Relaxed structures from a DFT study of interstitial C near the interface of SiO2 on the polar faces of 4H-SiC (model 3)

They can include metastable forms and reference structures, such as a clean host or a free molecule. Learned potentials proposed many of the starting structures, and made any amorphous part.

A periodic cell (C92H8O62Si119), relaxed in r2SCAN:
281
Lattice="11.0972 0 0 -0.4268 11.089 0 -0.2774 0.1456 26.3739" pbc="T T T"
C 8.022 0.788 0.646
C 7.124 3.762 0.65
C 4.114 4.495 0.578
C 3.265 7.484 0.572
C 0.029 0.051 0.722
C 5.02 1.524 0.67
C 1.95 2.182 0.721
C 10.119 3.011 0.698
C 1.146 5.22 0.714
C 6.303 6.707 0.733
C 5.5 9.644 0.652
C 9.288 5.965 0.764
C 0.324 8.172 0.762
C 8.499 8.982 0.793
C 2.407 10.409 0.818
Si 9.762 1.263 1.245
Si 3.707 2.751 1.205
Si 2.857 5.737 1.24
Si 6.728 2.026 1.283
Si 0.716 3.497 1.302
Si 8.838 4.241 1.293
Si 5.84 4.979 1.278
Si -0.114 6.455 1.337
Si 8.019 7.202 1.314
Si 5.004 7.94 1.277
Si 2.019 8.657 1.349
Si 7.164 10.184 1.343
Si 4.181 10.883 1.256
Si 10.219 9.445 1.377
Si 1.616 0.544 1.593
C 3.714 2.758 3.136
C 9.718 1.275 3.171
C 6.717 2.02 3.173
C 0.737 3.496 3.196
C 8.843 4.234 3.188
C 5.85 4.977 3.169
C 2.876 5.725 3.151
C -0.107 6.456 3.221
C 8.006 7.213 3.201
C 5.002 7.938 3.173
C 2.03 8.663 3.234
C 7.155 10.162 3.213
C 4.161 10.887 3.172
C 10.165 9.424 3.255
C 1.605 0.543 3.383
Si 6.293 0.297 3.823
Si 8.428 2.507 3.812
Si 5.427 3.253 3.796
Si 2.448 3.994 3.798
Si 10.555 4.731 3.829
Si 7.566 5.473 3.813
Si 4.576 6.212 3.805
Si 1.601 6.94 3.84
Si 9.715 7.693 3.849
Si 6.717 8.431 3.821
Si 3.735 9.167 3.832
Si 8.867 10.653 3.844
Si 3.336 1.046 3.858
Si 0.299 1.792 3.876
Si 0.757 9.884 3.914
C 6.295 0.294 5.717
C 3.321 1.042 5.746
C 8.425 2.51 5.714
C 5.433 3.253 5.701
C 2.452 3.989 5.702
C 10.561 4.73 5.723
C 7.568 5.473 5.713
C 4.58 6.213 5.703
C 1.603 6.944 5.732
C 9.709 7.691 5.74
C 6.718 8.427 5.715
C 3.734 9.171 5.728
C 8.855 10.649 5.735
C 0.306 1.786 5.755
C 0.751 9.899 5.787
Si 6.714 2.021 6.337
Si 8.853 4.239 6.337
Si 5.857 4.981 6.335
Si 2.879 5.707 6.338
Si -0.107 6.454 6.349
Si 7.999 7.198 6.348
Si 5.014 7.935 6.34
Si 1.597 0.555 6.369
Si 9.7 1.283 6.362
Si 3.733 2.768 6.353
Si 0.748 3.508 6.361
Si 2.033 8.665 6.373
Si 10.127 9.417 6.374
Si 7.146 10.148 6.353
Si 4.169 10.893 6.355
C 9.704 1.279 8.242
C 6.711 2.018 8.224
C 3.726 2.765 8.241
C 8.86 4.243 8.222
C 5.855 4.982 8.227
C 2.876 5.702 8.221
C -0.103 6.458 8.232
C 8.005 7.2 8.236
C 5.016 7.933 8.224
C 7.143 10.139 8.246
C 4.165 10.893 8.236
C 1.589 0.56 8.257
C 0.753 3.508 8.255
C 2.028 8.669 8.265
C 10.123 9.426 8.257
Si 7.147 3.751 8.834
Si 3.324 7.407 8.845
Si 2.454 10.426 8.848
Si 10.98 0.056 8.904
Si 7.997 0.78 8.856
Si 4.997 1.532 8.874
Si 2.031 2.278 8.91
Si 10.137 3.003 8.861
Si 4.146 4.481 8.881
Si 1.175 5.235 8.885
Si 9.29 5.973 8.862
Si 6.301 6.71 8.865
Si 0.288 8.184 8.862
Si 8.43 8.916 8.905
Si 5.431 9.653 8.882
C 7.991 0.769 10.731
C 10.142 2.996 10.743
C 7.154 3.757 10.705
C 6.306 6.721 10.749
C 3.327 7.382 10.724
C 2.449 10.449 10.726
C 10.974 0.065 10.819
C 4.985 1.527 10.764
C 2.033 2.28 10.831
C 4.136 4.483 10.786
C 1.172 5.242 10.791
C 9.315 5.981 10.75
C 0.282 8.197 10.751
C 8.446 8.91 10.823
C 5.425 9.647 10.78
Si 2.032 8.67 11.127
Si 6.712 2.02 11.293
Si 8.878 4.251 11.312
Si 5.865 4.991 11.318
Si 1.591 0.543 11.44
Si 9.659 1.296 11.411
Si 0.734 3.52 11.404
Si -0.084 6.487 11.431
Si 8.02 7.16 11.422
Si 5.001 7.926 11.425
Si 7.141 10.138 11.395
Si 4.154 10.877 11.428
Si 3.752 2.773 11.479
Si 2.862 5.707 11.463
Si 10.15 9.441 11.487
C 2.503 8.831 12.797
C 6.721 2.011 13.107
C 8.919 4.273 13.143
C 5.849 4.996 13.142
C 1.597 0.562 13.343
C 9.618 1.317 13.331
C 0.712 3.538 13.288
C 8.047 7.111 13.34
C 5.058 7.878 13.322
C 7.137 10.119 13.276
C 4.198 10.924 13.328
C -0.048 6.527 13.358
C 3.779 2.793 13.478
C 2.856 5.721 13.452
C 10.149 9.469 13.46
Si 6.332 0.354 13.813
Si 0.243 1.811 13.828
Si 8.293 2.669 13.862
Si 5.65 3.31 13.908
Si 10.528 4.793 13.891
Si 7.54 5.281 13.883
Si 4.637 6.159 13.9
Si 6.775 8.344 13.867
Si 3.349 1.028 13.959
Si 9.716 7.698 14.003
Si 8.779 10.683 13.975
Si 2.381 3.939 14.061
C 2.079 8.79 14.114
Si 3.916 9.195 14.087
Si 1.597 6.931 14.195
Si 0.684 10.057 14.259
C 7.179 3.745 15.118
O 6.505 0.568 15.43
O 0.103 1.878 15.439
O 10.311 4.953 15.534
O 4.808 5.955 15.52
H 9.726 7.672 15.485
O 6.874 8.209 15.492
O 3.349 0.838 15.582
O 8.535 10.734 15.616
O 2.003 3.692 15.699
O 4.49 9.225 15.685
O 1.652 6.887 15.826
O 0.775 10.424 15.877
H 7.192 3.739 16.203
Si 0.957 2.692 16.531
Si 7.206 11.14 16.47
Si 5.765 8.734 16.554
Si 2.311 0.252 16.675
Si 10.52 4.906 17.144
Si 4.79 6.064 17.123
O 6.531 9.935 17.332
O 1.695 1.569 17.412
Si 1.876 6.634 17.403
O 7.97 1.263 17.465
O -0.168 3.378 17.473
O 5.402 7.508 17.549
O 3.289 5.936 17.668
O 5.581 4.829 17.783
O 0.689 5.657 17.788
O 2.64 10.56 17.849
O 9.316 5.604 17.975
O 1.772 7.842 18.47
Si 7.648 1.682 18.971
O 7.08 3.191 19.069
Si 5.744 4.089 19.208
Si 9.583 6.302 19.442
O 10.458 7.683 19.469
Si 2.554 10.538 19.461
O 4.481 3.149 19.592
O 6.571 0.681 19.676
O 9.04 1.611 19.794
Si 0.866 8.229 19.768
O 3.826 9.627 19.907
O 1.14 9.832 19.899
O 8.122 6.686 19.991
O 3.052 0.941 20.102
O 10.344 5.167 20.333
O 5.938 5.215 20.351
O 5.836 7.864 20.536
Si 3.862 2.188 20.753
Si 6.734 6.549 20.793
Si 4.752 8.95 21.047
O 1.3 7.61 21.211
Si 6.299 0.605 21.286
Si 9.074 1.689 21.4
O 5.055 1.563 21.655
O 2.951 3.077 21.741
O 5.574 10.17 21.745
Si 10.346 4.503 21.805
O 9.423 3.184 21.86
O 10.148 0.652 22.003
O 7.624 1.223 21.983
O 2.812 5.723 22.088
O 3.762 8.179 22.055
Si 2.443 7.288 22.312
O 0.706 4.169 22.39
O 7.099 6.376 22.366
Si 2.304 4.274 22.601
O 9.651 5.576 22.773
O 8.724 9.631 23.235
Si 8.254 5.994 23.42
Si 9.498 11.043 23.435
O 1.992 7.591 23.875
O -0.131 10.989 24.104
O 2.696 4.2 24.189
O 8.652 7.276 24.302
Si 8.042 8.738 24.401
O 9.029 0.828 24.451
O 7.776 4.899 24.479
O 6.435 8.613 24.497
O 7.13 2.424 24.639
O 5.276 4.139 24.581
O 5.955 11.1 24.642
O 4.076 6.413 24.741
O 3.946 9.115 24.673
Si 3.16 7.733 25.045
Si 3.912 4.828 25.085
Si 7.587 0.988 25.167
Si 6.752 3.873 25.171
Si 5.375 9.674 25.171
Si 0.818 0.384 25.543
O 1.356 1.96 25.674
O 8.524 9.442 25.767
O 1.743 10.544 25.767
H 4.752 1.65 25.945
H 9.871 3.181 25.973
H 0.817 5.362 25.988
H 9.046 6.125 26.05
H 6.042 6.852 26.011
H 0.048 8.331 26.038

A periodic cell (C92H8O62Si119, charge +1, net moment 1 μB), relaxed in r2SCAN:
281
Lattice="11.0972 0 0 -0.4268 11.089 0 -0.2774 0.1456 26.3739" pbc="T T T"
C 4.112 4.479 0.592
C 3.257 7.466 0.571
C 0.024 0.032 0.729
C 8.018 0.768 0.652
C 5.015 1.505 0.679
C 1.946 2.163 0.73
C 10.115 2.991 0.707
C 7.12 3.744 0.656
C 1.141 5.199 0.724
C 6.298 6.688 0.74
C 5.493 9.626 0.657
C 9.283 5.945 0.771
C 0.318 8.152 0.771
C 8.494 8.963 0.8
C 2.401 10.389 0.824
Si 3.703 2.732 1.212
Si 2.851 5.719 1.244
Si 9.757 1.242 1.251
Si 6.723 2.007 1.287
Si 0.712 3.475 1.31
Si 8.834 4.22 1.297
Si 5.837 4.961 1.285
Si -0.119 6.434 1.343
Si 8.015 7.183 1.318
Si 4.997 7.921 1.277
Si 7.158 10.164 1.347
Si 4.175 10.864 1.261
Si 2.013 8.637 1.353
Si 10.214 9.425 1.383
Si 1.611 0.523 1.599
C 3.71 2.736 3.146
C 9.715 1.253 3.181
C 6.712 1.998 3.182
C 0.733 3.473 3.207
C 8.839 4.212 3.196
C 5.846 4.956 3.178
C 2.871 5.706 3.16
C -0.112 6.434 3.231
C 8.002 7.192 3.208
C 4.996 7.918 3.179
C 2.025 8.642 3.243
C 7.149 10.14 3.222
C 4.155 10.865 3.181
C 10.161 9.402 3.264
C 1.6 0.52 3.392
Si 6.286 0.274 3.828
Si 8.424 2.484 3.815
Si 5.423 3.232 3.8
Si 2.445 3.974 3.803
Si 10.55 4.708 3.833
Si 7.563 5.451 3.815
Si 4.571 6.191 3.808
Si 1.596 6.919 3.846
Si 6.71 8.409 3.824
Si 3.729 9.145 3.837
Si 8.863 10.63 3.848
Si 3.331 1.023 3.864
Si 0.296 1.768 3.883
Si 9.71 7.671 3.853
Si 0.753 9.862 3.921
C 6.287 0.268 5.73
C 8.421 2.484 5.722
C 5.43 3.23 5.709
C 2.45 3.968 5.713
C 10.557 4.706 5.731
C 7.565 5.45 5.719
C 4.576 6.191 5.711
C 1.598 6.922 5.743
C 9.705 7.668 5.749
C 6.712 8.404 5.723
C 3.728 9.147 5.74
C 8.851 10.624 5.745
C 3.317 1.016 5.758
C 0.306 1.758 5.77
C 0.747 9.874 5.8
Si 6.709 1.995 6.337
Si 8.849 4.214 6.336
Si 5.855 4.959 6.332
Si 2.876 5.688 6.343
Si 7.994 7.175 6.349
Si 5.008 7.911 6.344
Si 1.597 0.525 6.383
Si 9.698 1.257 6.366
Si 3.729 2.744 6.352
Si 0.745 3.483 6.362
Si -0.112 6.43 6.351
Si 2.029 8.642 6.382
Si 10.124 9.392 6.38
Si 7.142 10.123 6.355
Si 4.159 10.866 6.366
C 6.706 1.989 8.23
C 3.723 2.737 8.245
C 8.855 4.215 8.225
C 5.853 4.961 8.229
C 2.874 5.684 8.237
C -0.109 6.433 8.242
C 7.999 7.178 8.244
C 5.009 7.91 8.238
C 1.592 0.525 8.288
C 9.703 1.251 8.251
C 0.75 3.481 8.26
C 2.022 8.642 8.284
C 10.122 9.4 8.272
C 7.142 10.115 8.257
C 4.151 10.861 8.26
Si 7.14 3.723 8.825
Si 7.995 0.756 8.859
Si 4.992 1.503 8.871
Si 2.03 2.252 8.909
Si 10.134 2.975 8.858
Si 4.146 4.453 8.869
Si 1.169 5.208 8.878
Si 9.281 5.946 8.855
Si 6.295 6.689 8.864
Si 3.316 7.393 8.863
Si 0.287 8.157 8.872
Si 8.43 8.892 8.909
Si 5.432 9.629 8.882
Si 2.447 10.38 8.895
Si 10.55 11.119 8.915
C 7.992 0.748 10.743
C 10.137 2.969 10.743
C 7.14 3.726 10.696
C 9.294 5.949 10.745
C 4.978 1.493 10.77
C 2.033 2.254 10.832
C 4.142 4.449 10.771
C 1.167 5.214 10.786
C 6.298 6.702 10.761
C 3.316 7.376 10.765
C 0.271 8.16 10.772
C 8.449 8.887 10.841
C 5.432 9.626 10.785
C 2.437 10.369 10.818
C 10.545 11.13 10.842
Si 1.999 8.604 11.236
Si 6.706 1.995 11.291
Si 8.858 4.216 11.291
Si 5.862 4.965 11.308
Si 9.658 1.277 11.423
Si 0.727 3.493 11.394
Si 2.872 5.659 11.431
Si -0.113 6.438 11.413
Si 8.016 7.138 11.425
Si 5.002 7.912 11.418
Si 7.148 10.118 11.396
Si 4.162 10.851 11.42
Si 1.582 0.531 11.456
Si 3.751 2.744 11.467
Si 10.152 9.419 11.507
C 1.989 8.374 13.045
C 6.707 1.994 13.11
C 8.881 4.238 13.113
C 5.846 4.988 13.131
C 0.699 3.538 13.278
C 5.006 7.903 13.34
C 7.144 10.102 13.283
C 4.203 10.897 13.33
C 1.58 0.642 13.357
C 9.611 1.307 13.36
C 2.89 5.61 13.403
C -0.093 6.457 13.351
C 8.042 7.098 13.351
C 3.791 2.762 13.468
C 10.176 9.467 13.515
Si 6.353 0.344 13.816
Si 0.213 1.856 13.861
Si 8.273 2.653 13.87
Si 5.642 3.302 13.907
Si 10.472 4.741 13.868
Si 7.532 5.259 13.881
Si 4.632 6.136 13.889
Si 6.776 8.334 13.873
Si 3.348 1.029 13.965
Si 2.39 3.892 14.029
Si 1.621 6.793 13.99
Si 9.724 7.678 14.027
Si 8.78 10.672 14.003
C 2.205 9.207 14.062
Si 4.056 9.258 14.238
Si 0.651 10.226 14.32
C 7.162 3.732 15.118
O 6.49 0.509 15.441
O 0.101 1.97 15.478
O 10.144 4.843 15.489
O 4.842 5.955 15.497
H 9.728 7.617 15.507
O 6.859 8.205 15.499
O 3.356 0.794 15.581
O 1.829 7.249 15.573
O 8.53 10.724 15.641
O 2.048 3.736 15.669
O 4.485 9.205 15.813
O 0.716 10.514 15.947
H 7.171 3.73 16.203
Si 1.006 2.779 16.545
Si 7.203 11.127 16.498
Si 5.809 8.691 16.631
Si 2.311 0.305 16.72
Si 10.469 4.973 17.07
Si 4.738 6.042 17.101
Si 1.86 6.853 17.174
O 0.564 5.98 17.345
O 1.75 1.657 17.417
O 6.564 9.907 17.378
O 7.935 1.267 17.473
O -0.017 3.547 17.524
O 3.187 6.019 17.498
O 5.423 7.445 17.576
O 5.429 4.771 17.781
O 2.641 10.605 17.878
O 9.3 5.581 18.001
O 1.758 7.953 18.347
Si 7.616 1.695 18.983
O 7.04 3.203 19.044
Si 5.696 4.085 19.222
O 10.493 7.661 19.439
Si 9.599 6.293 19.459
Si 2.558 10.542 19.496
O 6.54 0.7 19.693
O 4.453 3.15 19.66
Si 0.895 8.23 19.717
O 9.015 1.623 19.79
O 3.83 9.618 19.912
O 1.142 9.832 19.908
O 8.153 6.687 20.027
O 3.048 0.933 20.148
O 5.932 5.249 20.31
O 10.394 5.162 20.322
O 5.872 7.891 20.511
Si 3.846 2.178 20.817
Si 6.741 6.561 20.794
Si 4.773 8.948 21.049
O 1.39 7.566 21.117
Si 6.293 0.613 21.311
Si 9.075 1.687 21.4
O 5.049 1.558 21.705
O 2.917 3.041 21.8
O 9.441 3.18 21.846
Si 10.351 4.507 21.803
O 5.579 10.173 21.754
O 10.136 0.637 21.998
O 7.623 1.236 21.988
O 2.84 5.69 22.094
O 3.807 8.145 22.05
Si 2.48 7.26 22.284
O 0.696 4.195 22.427
O 7.063 6.368 22.371
Si 2.295 4.266 22.639
O 9.614 5.584 22.732
O 8.721 9.616 23.24
Si 8.23 5.985 23.416
Si 9.493 11.03 23.435
O 2.004 7.578 23.838
O -0.136 10.981 24.104
O 2.679 4.198 24.225
O 8.639 7.258 24.304
Si 8.037 8.724 24.407
O 9.023 0.812 24.453
O 7.768 4.88 24.473
O 6.43 8.601 24.503
O 7.126 2.408 24.646
O 5.267 4.122 24.591
O 5.948 11.086 24.648
O 4.075 6.4 24.749
O 3.938 9.104 24.673
Si 3.153 7.72 25.034
Si 3.91 4.818 25.102
Si 7.583 0.972 25.172
Si 6.747 3.858 25.175
Si 5.368 9.66 25.174
Si 0.813 0.366 25.547
O 1.353 1.941 25.684
O 8.523 9.422 25.775
O 1.735 10.522 25.774
H 4.745 1.632 25.953
H 9.87 3.16 25.982
H 0.811 5.338 25.998
H 6.038 6.832 26.018
H 0.04 8.309 26.047
H 9.041 6.104 26.055

A periodic cell (C92H8O62Si119, charge +1, net moment 1 μB), relaxed in r2SCAN:
281
Lattice="11.0972 0 0 -0.4268 11.089 0 -0.2774 0.1456 26.3739" pbc="T T T"
C 8.046 0.799 0.647
C 4.137 4.503 0.584
C 3.289 7.492 0.572
C 0.052 0.061 0.726
C 5.044 1.535 0.675
C 1.972 2.193 0.729
C 10.143 3.02 0.707
C 7.148 3.769 0.657
C 1.169 5.228 0.72
C 6.327 6.715 0.733
C 5.522 9.655 0.652
C 9.313 5.97 0.766
C 0.346 8.18 0.765
C 8.523 8.991 0.793
C 2.429 10.419 0.819
Si 9.785 1.272 1.248
Si 3.73 2.76 1.208
Si 2.879 5.745 1.238
Si 6.752 2.035 1.286
Si 0.739 3.506 1.31
Si 8.862 4.248 1.297
Si 5.864 4.987 1.277
Si -0.091 6.462 1.338
Si 8.046 7.208 1.308
Si 5.028 7.949 1.271
Si 2.041 8.665 1.345
Si 7.188 10.196 1.337
Si 4.203 10.894 1.253
Si 10.242 9.454 1.376
Si 1.638 0.554 1.596
C 3.736 2.767 3.144
C 9.744 1.286 3.182
C 6.74 2.029 3.182
C 0.759 3.506 3.21
C 8.868 4.243 3.198
C 5.875 4.985 3.171
C 2.898 5.735 3.154
C -0.083 6.464 3.227
C 8.037 7.219 3.197
C 5.028 7.949 3.171
C 2.051 8.674 3.236
C 7.182 10.178 3.211
C 4.182 10.899 3.174
C 10.189 9.433 3.258
C 1.628 0.554 3.389
Si 6.314 0.306 3.823
Si 8.452 2.516 3.817
Si 5.449 3.262 3.797
Si 2.471 4.004 3.799
Si 10.578 4.743 3.84
Si 7.59 5.482 3.812
Si 4.6 6.219 3.793
Si 1.623 6.949 3.837
Si 6.753 8.444 3.798
Si 3.757 9.18 3.821
Si 8.895 10.662 3.845
Si 3.357 1.056 3.864
Si 0.324 1.802 3.886
Si 9.743 7.702 3.85
Si 0.778 9.898 3.912
C 6.312 0.3 5.727
C 8.447 2.518 5.725
C 5.452 3.262 5.708
C 2.473 3.998 5.71
C 10.584 4.745 5.745
C 7.589 5.482 5.72
C 4.605 6.223 5.693
C 1.624 6.956 5.737
C 6.77 8.444 5.682
C 3.756 9.182 5.72
C 8.888 10.659 5.745
C 3.341 1.053 5.761
C 0.334 1.796 5.776
C 9.742 7.7 5.751
C 0.768 9.916 5.789
Si 6.733 2.028 6.336
Si 8.873 4.248 6.345
Si 5.875 4.989 6.33
Si 2.9 5.716 6.321
Si 8.032 7.207 6.338
Si 5.073 7.955 6.269
Si 7.178 10.159 6.339
Si 1.623 0.561 6.393
Si 9.726 1.293 6.369
Si 3.752 2.781 6.36
Si 0.769 3.52 6.374
Si -0.079 6.469 6.373
Si 2.044 8.685 6.35
Si 10.157 9.423 6.39
Si 4.181 10.9 6.363
C 5.108 7.964 8.123
C 6.722 2.023 8.229
C 8.876 4.251 8.237
C 5.864 4.99 8.236
C 2.895 5.73 8.224
C 8.041 7.208 8.233
C 2.038 8.684 8.249
C 7.18 10.153 8.236
C 1.615 0.553 8.303
C 9.727 1.288 8.253
C 3.737 2.784 8.259
C 0.774 3.522 8.278
C -0.074 6.476 8.284
C 10.16 9.424 8.293
C 4.164 10.893 8.262
Si 3.405 7.481 8.62
Si 7.156 3.755 8.834
Si 6.338 6.715 8.828
Si 5.47 9.672 8.839
Si 10.993 0.062 8.926
Si 8.017 0.792 8.85
Si 5.002 1.54 8.871
Si 2.044 2.283 8.923
Si 10.152 3.009 8.873
Si 4.148 4.508 8.898
Si 1.199 5.247 8.913
Si 9.312 5.979 8.875
Si 0.338 8.198 8.934
Si 8.454 8.922 8.904
Si 2.459 10.388 8.919
C 3.695 7.519 10.385
C 7.994 0.78 10.729
C 7.14 3.752 10.704
C 6.377 6.693 10.729
C 5.461 9.676 10.746
C 10.965 0.066 10.848
C 4.974 1.521 10.764
C 2.03 2.278 10.847
C 10.127 2.988 10.761
C 4.112 4.5 10.826
C 1.139 5.214 10.84
C 9.319 5.971 10.77
C 8.432 8.91 10.829
C 2.427 10.369 10.842
C 0.257 8.213 10.878
Si 6.704 2.018 11.29
Si 8.861 4.242 11.323
Si 5.862 4.983 11.325
C 2.823 7.292 11.339
Si 9.649 1.294 11.434
Si 0.703 3.479 11.443
Si 8.053 7.154 11.444
Si 5.215 7.955 11.382
Si 7.16 10.161 11.388
Si 4.15 10.875 11.406
Si 1.579 0.558 11.467
Si 3.746 2.755 11.5
Si -0.115 6.469 11.49
Si 10.092 9.456 11.528
Si 2.765 5.49 11.712
Si 1.827 8.801 11.685
C 6.691 1.994 13.101
C 8.885 4.253 13.149
C 5.834 4.981 13.141
C 4.979 7.869 13.24
C 0.683 3.504 13.334
C 7.107 10.111 13.263
C 4.161 10.874 13.29
C 1.569 0.58 13.356
C 9.581 1.296 13.358
C -0.089 6.486 13.407
C 8.002 7.109 13.372
C 3.766 2.76 13.496
C 10.111 9.465 13.5
C 2.822 5.605 13.616
C 2.004 8.75 13.572
Si 6.294 0.333 13.784
Si 0.198 1.784 13.876
Si 8.258 2.65 13.872
Si 5.627 3.289 13.915
Si 10.489 4.754 13.921
Si 7.514 5.26 13.903
Si 4.619 6.119 13.909
Si 6.716 8.354 13.855
Si 3.325 1.003 13.957
Si 9.682 7.686 14.042
Si 3.818 9.165 13.992
Si 8.737 10.665 14.017
Si 1.593 6.982 14.136
Si 2.349 3.853 14.16
Si 0.732 10.015 14.164
C 7.144 3.721 15.126
O 6.407 0.556 15.397
O 0.03 1.819 15.486
O 10.214 4.846 15.55
O 4.912 5.977 15.506
H 9.668 7.652 15.524
O 6.673 8.263 15.474
O 3.36 0.803 15.577
O 4.204 9.118 15.61
O 8.417 10.686 15.644
O 1.986 3.559 15.766
O 1.668 7.182 15.763
O 0.904 10.263 15.799
H 7.152 3.712 16.211
Si 5.53 8.749 16.521
Si 7.074 11.119 16.471
Si 0.916 2.588 16.592
Si 2.342 0.151 16.658
Si 10.482 4.861 17.15
Si 4.731 6.053 17.107
Si 1.843 6.704 17.305
O 6.272 9.962 17.294
O 1.631 1.409 17.412
O 7.876 1.224 17.465
O -0.133 3.364 17.543
O 3.191 5.857 17.478
O 5.209 7.545 17.546
O 0.628 5.743 17.601
O 5.533 4.868 17.824
O 2.707 10.507 17.838
O 9.298 5.536 18.022
O 1.821 7.805 18.481
Si 7.598 1.669 18.977
O 7.048 3.185 19.042
Si 5.728 4.099 19.235
O 10.489 7.656 19.441
Si 9.607 6.278 19.463
Si 2.579 10.52 19.457
O 4.468 3.162 19.628
O 6.528 0.675 19.696
O 9.002 1.594 19.776
Si 0.89 8.211 19.761
O 3.836 9.609 19.93
O 1.153 9.82 19.861
O 8.158 6.675 20.032
O 3.069 0.93 20.077
O 10.409 5.165 20.344
O 5.966 5.212 20.378
O 5.867 7.865 20.527
Si 3.852 2.175 20.772
Si 6.758 6.551 20.816
Si 4.771 8.93 21.062
O 1.319 7.619 21.214
Si 6.284 0.595 21.313
Si 9.063 1.684 21.385
O 5.037 1.546 21.684
O 2.925 3.048 21.756
O 9.41 3.186 21.824
Si 10.355 4.49 21.814
O 5.578 10.156 21.77
O 10.149 0.662 21.989
O 7.618 1.22 21.984
O 2.788 5.698 22.091
O 3.795 8.13 22.059
Si 2.454 7.271 22.316
O 0.693 4.136 22.438
O 7.101 6.397 22.394
Si 2.294 4.251 22.623
O 9.647 5.571 22.762
O 8.755 9.641 23.236
Si 8.268 6.006 23.431
Si 9.521 11.059 23.427
O 2.011 7.591 23.878
O -0.107 11.018 24.096
O 2.713 4.192 24.204
O 8.688 7.287 24.306
O 9.052 0.837 24.449
Si 8.075 8.749 24.403
O 7.792 4.919 24.499
O 6.467 8.624 24.505
O 7.159 2.437 24.64
O 5.295 4.138 24.589
O 5.976 11.111 24.645
O 4.095 6.412 24.741
O 3.972 9.117 24.671
Si 3.183 7.736 25.041
Si 3.931 4.829 25.088
Si 7.611 0.999 25.165
Si 6.773 3.882 25.177
Si 5.4 9.682 25.167
Si 0.839 0.399 25.541
O 1.377 1.975 25.684
O 8.556 9.453 25.77
O 1.763 10.556 25.769
H 4.776 1.665 25.95
H 9.897 3.19 25.982
H 0.837 5.365 25.995
H 6.066 6.858 26.011
H 0.067 8.335 26.041
H 9.076 6.123 26.051
